DFT results

rhombohedral BiNiO$_{3}$ (R3c)
functional: DFT (PBEsol)
minimum optical phonon frequency ω$_{min}$ at the Γ point (imaginary modes negative): 99.97 cm-1

hexagonal ordered K$_{0.5}$Li$_{0.5}$Te (P6$_{3}$/mmc), under an applied pressure of 1 GPa
functional: PET-OMAD-S (machine-learned potential)
minimum optical phonon frequency ω$_{min}$ at the Γ point (imaginary modes negative): -31.58 cm-1

tetragonal ordered Zr$_{0.5}$Ti$_{0.5}$O$_{2}$ (I$\bar{4}$m2), (001) biaxial strain, ε = -1%
functional: PBEsol+D3(BJ)-ATM
minimum optical phonon frequency ω$_{min}$ at the Γ point (imaginary modes negative): -74.29 cm-1
average ε$_{∞}$: 5.545
zero-frequency electronic refractive index (directional average): 2.355
double refraction (n$_{e}$ − n$_{o}$): -0.157
experiment: Zr0.5Ti0.5O2 (Pbcn): refractive index = 2.2 (film, at 500 nm)

orthorhombic YZnNi$_{4}$ (Cmmm)
functional: MACE-MPA-0 (machine-learned potential)
minimum optical phonon frequency ω$_{min}$ at the Γ point (imaginary modes negative): 95.15 cm-1

cubic Ag$_{2}$SeBr$_{6}$ (Fm$\bar{3}$m)
functional: DFT (LDA)
minimum optical phonon frequency ω$_{min}$ at the Γ point (imaginary modes negative): -101.5 cm-1

ordered InTe$_{0.5}$Se$_{0.5}$, two-dimensional crystal, both in-plane lattice constants changed by +1%
functional: PET-OMat-S (machine-learned potential)
minimum optical phonon frequency ω$_{min}$ at the Γ point (imaginary modes negative): 33.69 cm-1

CuAu-ordered GaSb$_{0.5}$As$_{0.5}$
functional: DFT (LDA)
minimum optical phonon frequency ω$_{min}$ at the Γ point (imaginary modes negative): 61.80 cm-1

In2GaAlSe6 (P-6m2)
functional: SevenNet-0 (machine-learned potential)
minimum optical phonon frequency ω$_{min}$ at the Γ point (imaginary modes negative): -76.99 cm-1

cubic CuAl$_{5}$Se$_{8}$ (F$\bar{4}$3m)
functional: SevenNet-l3i5 (machine-learned potential)
minimum optical phonon frequency ω$_{min}$ at the Γ point (imaginary modes negative): 78.52 cm-1

tetragonal Cd$_{2}$Zn (I4/mmm)
functional: PET-OMAD-S (machine-learned potential)
minimum optical phonon frequency ω$_{min}$ at the Γ point (imaginary modes negative): 54.18 cm-1

Sc3Zn (Pm-3m)
functional: rev-vdW-DF2
minimum optical phonon frequency ω$_{min}$ at the Γ point (imaginary modes negative): 120.9 cm-1

rhombohedral ZnCl$_{2}$ (R$\bar{3}$m)
functional: vdW-DF-C09
minimum optical phonon frequency ω$_{min}$ at the Γ point (imaginary modes negative): 139.1 cm-1